OsNb8Mo3O32 [P1] by DFT-r2SCAN => modulus of elasticity in shear 55 GPa, elastic modulus 146 GPa
CuCo4Ti3 [P4/mmm] by DFT-r2SCAN => modulus of elasticity in shear 91 GPa, elastic modulus 231 GPa
Hf2Si [I4/mcm] by r2SCAN+rVV10 => modulus of elasticity in shear 112 GPa, elastic modulus 269 GPa
DyMo6Se8 [R-3] by DFT-r2SCAN => modulus of elasticity in shear 39 GPa, elastic modulus 102 GPa
CdAgLaAs2 [P3m1] by r2SCAN+rVV10 => modulus of elasticity in shear 30 GPa, elastic modulus 80 GPa
Ir2YP [I41/amd] by DFT-r2SCAN => modulus of elasticity in shear 79 GPa, elastic modulus 208 GPa
OsTa2B2 [P4/mnc] by DFT-r2SCAN => modulus of elasticity in shear 181 GPa, elastic modulus 458 GPa
InHf3C2 [P63/mmc] by DFT-r2SCAN => modulus of elasticity in shear 119 GPa, elastic modulus 286 GPa
SmKS2 [R-3m] by r2SCAN+rVV10 => modulus of elasticity in shear 30 GPa, elastic modulus 75 GPa
In4NiLi [I4/mcm] by r2SCAN+rVV10 => modulus of elasticity in shear 27 GPa, elastic modulus 71 GPa
orthorhombic GeS [Pnma] by r2SCAN+rVV10 => modulus of elasticity in shear 24 GPa, elastic modulus 56 GPa
Au5Pd6Nb [Cmmm] by DFT-r2SCAN => modulus of elasticity in shear 53 GPa, elastic modulus 146 GPa
Ru5TaHf2B2 [P4/mbm] by DFT-r2SCAN => modulus of elasticity in shear 147 GPa, elastic modulus 374 GPa
HoSb [Fm-3m] by DFT-r2SCAN => modulus of elasticity in shear 42 GPa, elastic modulus 105 GPa
In2Te2S [Imm2] by DFT-r2SCAN => modulus of elasticity in shear 12 GPa, elastic modulus 30 GPa
GaY6Se4S [C2/m] by r2SCAN+rVV10 => modulus of elasticity in shear 50 GPa, elastic modulus 124 GPa
Sb2O3 [Fd-3m] by DFT-r2SCAN => modulus of elasticity in shear 14 GPa, elastic modulus 33 GPa
V2CuO6 [P-1] by r2SCAN+U => modulus of elasticity in shear 30 GPa, elastic modulus 73 GPa
zinc-blende BeS [F-43m] by r2SCAN+rVV10 => modulus of elasticity in shear 70 GPa, elastic modulus 170 GPa
HgMg3Te4 [I-42m] by DFT-r2SCAN => modulus of elasticity in shear 14 GPa, elastic modulus 36 GPa
WYB4 [Pbam] by r2SCAN+rVV10 => modulus of elasticity in shear 209 GPa, elastic modulus 482 GPa
Sc4ZrO [C2/c] by DFT-r2SCAN => modulus of elasticity in shear 48 GPa, elastic modulus 120 GPa
Hf3Zr6O [Cmc21] by DFT-r2SCAN => modulus of elasticity in shear 60 GPa, elastic modulus 152 GPa
Ho3ONSe2 [C2/m] by DFT-r2SCAN => modulus of elasticity in shear 48 GPa, elastic modulus 121 GPa